DFT results

r2SCAN molecular dynamics predicts that one impact of a neutral 25 eV F atom on fluorinated monoclinic HfO2(-111), with 18.3 F per nm² (incident along the normal, on a line that passes 1.14 Å from F 1.0 Å above the top and 1.30 Å from Hf 0.5 Å below the top, slab at 0 K) (remark: one trajectory, not a mean) has a greatest recoil energy of any of the slab's F atoms of 4.02 eV.